{"compound": "beta-Si₃N₄", "space_group": "P6₃/m, No. 176", "system": "nearest-neighbor Ti(Si)–V(N) pair, 3-fold Si-coordinated N site, mean distance 1.74 Å, total magnetic moment 1 μB for q = -2 and 2 μB for q = -3", "method": "HISS + one-dimensional multiphonon theory with HSE06 coupling", "remark": "the spin is unsure; the repulsion is overstated; such values missed their lab check badly, and real capture can be far faster", "electron capture cross-section σ_n at 300 K via direct multiphonon emission, defect charge q = -2 before capture [cm²]": 1.3e-20}
{"compound": "m-HfO₂", "system": "nearest-neighbor W(Hf)–Oᵢ pair, charge -1, spin 1/2, about C1 symmetry, nucleus: Hf with 8 O at 2.06 to 2.44 Å, 3.4 Å from the atom with the most spin", "method": "r2SCAN on HSE06 geometries", "N↑ − N↓ in the atom's Voronoi cell [electrons]": 0.005}
{"compound": "4H-SiC", "system": "Mo(Si), 4H polytype, charge -1, spin 3/2, on the quasi-cubic site of Si, about Cs symmetry, nucleus: Si with 4 C at 1.84 to 1.90 Å, 3.09 Å from the atom with the most spin, mean of 2 alike", "method": "HSE06", "remark": "the isotropic part lacks core polarization", "²⁹Si HFC A_xx (principal value of smallest magnitude) [MHz]": -20.2, "middle principal silicon-29 HFC value by magnitude [MHz]": -21.4, "²⁹Si principal hyperfine coupling constant of largest magnitude [MHz]": -23.1}
{"compound": "Si(111) carrying a monolayer of CH₃, one on every top Si", "system": "one impact of a neutral 25 eV Ar atom, incident along the normal, on a line that passes 1.03 Å from H 2.3 Å above the top and 1.30 Å from H 2.3 Å above the top, slab at 0 K", "method": "RPBE on r2SCAN geometries", "remark": "not checked against measurements; a longer run might end differently; one trajectory, not a mean", "net energy change after the Ar impact: relaxed slab with the Ar plus whatever left it at rest, minus pristine slab plus free Ar [eV]": 6.86}